DFT results

[RPBE ΔSCF on r2SCAN+rVV10 geometries] bare (100) face of TiN, C atom (bonded to H, 2 C and Ru; one of 5 alike) of intact adsorbed RuCpEt(CO)2, surface coverage 0.86 nm⁻² (remark: its lab check passed, but had no case like this; the hole is probably overscreened in this small cell; a charge-transfer final state, so the main line may lie higher): core-level C 1s binding energy (from the Fermi level, calibrated to one measured line) = 285.51 eV
[TASK] H interstitial close to the Ge(001)/Al2O3 interface, 0.3 Å into the Ge from interface 2, the lower (001) face of Ge against Al2O3, bonded to 1 O at charge +1, bonded to 1 O at charge -1 (remark: one site in one model; the H stays a proton, with its electrons on the stack's own atoms; its depth differs with its charge; the same calculation in HSE06 missed its lab check): transition level above valence band of Ge (+1/-1) = 0.19 eV
[HSE06 on r2SCAN geometries] a-In2O3, In atom (bonded to 6 O; 2.72 Å from the defect) at interstitial H (charge +1; as a hydroxyl; nearest metals In at 2.5 Å, In at 2.6 Å, In at 2.7 Å, In at 2.8 Å and In at 3.0 Å) (remark: such values missed their lab check, which had only other elements; a learned potential made the glass): quadrupole coupling C_Q of ¹¹⁵In = -182 MHz
[PBEsol on r2SCAN geometries] Ru2Al3 in I4/mmm, No. 139, Cr diffusion by exchange with a vacancy, substitutional on the Al site, paired with V_Al: magnetic moment of Cr (in the lowest state) = 0 μB
[harmonic transition-state theory on optB88-vdW//rev-vdW-DF2] Cl loss from adsorbed NiCl2 to give NiCl* and Cl* on the Al/Ni termination of NiAl(110) after preadsorption of 3.2 CH3CH(CH2)CH3/nm², A = 0.94 nm² (remark: the same calculation in rev-vdW-DF2 missed its lab check on clean surfaces' barriers; any barrier to entering the layer is left out): log10 of the reaction probability per collision from the gas (300 °C, if the layer doesn't block it) = 0.0
[r2SCAN meta-GGA] MoP in P-6m2, No. 187, Au-for-Mo substitution (remark: not checked against measurements): solution energy (against bulk Au and bulk Mo) = 3.67 eV
[ωB97M-V/SMD//B3LYP-D4] the aqueous cleavage of the Ge-O bond of Ge(OH)3-OGe(OH)3 (a cluster model of GeO2) by HF, 4 further explicit waters, etchant at 1 mol/L, associative path (remark: this method missed its lab check): Gibbs energy of the reactant complex relative to the separated reactants (25 °C) = 17.5 kJ/mol, Gibbs energy of the first transition state relative to the separated reactants (Ge-F forms, 25 °C) = 29.2 kJ/mol, Gibbs energy of the intermediate relative to the separated reactants (adduct, 25 °C) = 11.1 kJ/mol, Gibbs energy of the second transition state relative to the separated reactants (Ge-O breaks and H transfer, 25 °C) = 34.0 kJ/mol, Gibbs energy of the product complex relative to the separated reactants (25 °C) = 10.5 kJ/mol
[RPBE on rescaled r2SCAN geometries] Ni3Si in Pm-3m, Br trapped at a vacancy of Ni, Br next to 11 Ni and 1 Si, one Si atom moved from its own site to a site of Ni (remark: not checked against measurements; the small cell strains the interstitial, raising its energy): binding energy of interstitial Br to the vacancy (positive if they attract, without zero-point energy) = 3.94 eV, binding energy of interstitial Br to the vacancy (positive if they attract, with zero-point energy from r2SCAN) = 3.95 eV
[harmonic transition-state theory on r2SCAN+rVV10//rev-vdW-DF2] reaction Rh(C2H4)(Cp)* → Rh(Cp)* + C2H4* on Rh(100) (remark: the same calculation in rev-vdW-DF2 missed its lab check on barriers; the barrier may be far too high, as the path may not begin at the reactant's lowest pose): log10 of the backward rate constant in s⁻¹ (300 °C, per site at unit coverages) = 9.8
[r2SCAN+rVV10] polar orthorhombic ZrO2 (space group Pca2_1) with 3.12% of the cations replaced by Ca and 6.25% by Nb, cell relaxed to zero stress, single Zr29Nb2CaO64 SQS, all units switched together via the tetragonal structure (remark: this method missed its lab check; real films switch at far lower fields): intrinsic coercive field from the path's steepest slope (forward) = 10.2 MV/cm, intrinsic coercive field from the path's steepest slope (backward) = 9.6 MV/cm
[PBEsol on HSE06 geometries] α-Al2O3, Mg-for-Al substitution complexed with a Ga-for-Al substitution, charge +2, spin 3/2, about C1 symmetry, nucleus: O with 3 Al at 1.90 to 1.99 Å, 2.69 Å from the atom with the most spin, the lower in isotropic coupling's size of 2 such: isotropic ¹⁷O hyperfine coupling a = -9.40 MHz, axial ¹⁷O hyperfine coupling b (A∥ = a + 2b) = -29.6 MHz, quadrupole coupling eQVzz/h of ¹⁷O = -8.13 MHz, net spin on the atom (in its Voronoi cell) = 0.623 electrons
[RPBE//rev-vdW-DF2] dissociation step *Ir(CH2CHCH2)(CO)3 → *Ir(CH2CHCH2)(CO)2 + *CO on O/Ir(211) with 7.7 O atoms per nm² already on the surface, A = 1.82 nm² (remark: an adsorbed state may be short-lived; it may split as it lands; the reactant is unbound in this method, so this means little): activation barrier from the adsorbed reactant = 0.48 eV